Calculations on Ce1 Hg1 O3 Rb1 (space group Cmmm, orthorhombic) with r²SCAN yield a formation energy of -2.21 eV per atom.
With r2SCANh, we obtain for O4 Se1 Te1 (space group Ima2, orthorhombic) a formation energy of -0.87 eV per atom.
Calculations on K2Mn3F9 (space group Cmmm) with r2SCAN+U yield a formation energy of -2.99 eV per atom.
Calculations on Rh2SiSe5 (space group Pnnm) with r2SCAN+rVV10 yield a formation energy of -0.33 eV per atom.
With r²SCAN, we obtain for MgScNb2N5 (space group P2/m) a formation energy of -1.34 eV per atom.
Calculations on Pb2TiReO6 (space group C2/m) with HSE06 yield a formation energy of -1.78 eV per atom.
With r²SCAN, we obtain for In2 O6 Ru1 Sr1 (space group P2_1/c, monoclinic) a formation energy of -1.89 eV per atom.
With PBEsol, we obtain for marcasite-type manganese diantimonide (space group Pnnm, orthorhombic) a formation energy of 0.01 eV per atom.
Calculations on delta-AgV2O5 with r2SCAN+U yield a formation energy of -2.02 eV per atom.
With r²SCAN, we obtain for Mg2MoO5 (space group P21/m) a formation energy of -2.52 eV per atom.
Calculations on Co3 Fe7 Ge1 Li1 O16 (space group R3m, rhombohedral) with r2SCAN+U yield a formation energy of -1.64 eV per atom.
With r²SCAN, we obtain for LaI2 (space group I4/mmm) a formation energy of -1.63 eV per atom.
With r2SCAN+rVV10, we obtain for P3N5 (space group P-3) a formation energy of -0.26 eV per atom. Experimentally, P3N5 (phase not stated) has a formation enthalpy of -71.4 kcal/mol, or -0.387 eV/atom (relative to white phosphorus).
Calculations on nickel oxide (space group Cmcm, orthorhombic) with r2SCAN+U yield a formation energy of -1.04 eV per atom. In experiments on NiO (rocksalt, Fm-3m), the formation enthalpy is -239.7 kJ/mol (298 K).
Calculations on langasite-type Sr3Al3TaSi2O14 with r²SCAN yield a formation energy of -3.33 eV per atom.
Calculations on phi-Mn3Al10 with r²SCAN yield a formation energy of -0.21 eV per atom.
Calculations on Mn2 O6 Tc1 (space group P-31m, trigonal) with r²SCAN yield a formation energy of -1.90 eV per atom.
With r2SCAN+U+rVV10, we obtain for Ti2As2O7 (space group C2/c) (no spin) a formation energy of -2.33 eV per atom.
Calculations on half-Heusler MnIrSb with r²SCAN yield a formation energy of -0.39 eV per atom.
With r²SCAN, we obtain for As1 Cd1 Cs1 K3 P1 (space group R3m, rhombohedral) a formation energy of -0.50 eV per atom.
Calculations on ScV2Re3C4 (space group P63/mmc) with r²SCAN yield a formation energy of -0.32 eV per atom.
With r²SCAN, we obtain for Ba2 S5 Y2 (space group P2_1/m, monoclinic) a formation energy of -2.42 eV per atom.
With r2SCAN+rVV10, we obtain for Ag2InSbO6 (space group P-1) a formation energy of -1.12 eV per atom.
With r²SCAN, we obtain for BaBiSbSe2 (space group P21/m) a formation energy of -1.08 eV per atom.